Calculated properties

zirconium titanium tin sulfide (ZrTiSnS$_{6}$) in R3, rhombohedral, biaxially strained by -1% in the (0001) plane / rev-vdW-DF2 / strain energy: 2.256 meV/atom / average in-plane normal stress (+ tensile, − compressive): -1.557 GPa
NbW3Mo in Fmm2, +3% uniaxial strain along [010], other dimensions held / MACE-MPA-0 (machine-learned potential) / strain energy: 20.92 meV/atom / uniaxial stress (+ tensile, − compressive): 13.01 GPa